When bulk Ta2Si (I4/mcm) is measured, the band gap is 0 eV (metallic, no gap). When a (100)-oriented surface of tetragonal Ta2Si (I4/mcm) (15.3 Å film) is calculated with HSE06 hybrid DFT, the calculated energy gap is 0.00 eV.

When cubic Mg2NF (Fd-3m) is calculated with r2SCAN meta-GGA, the calculated energy gap is 1.40 eV.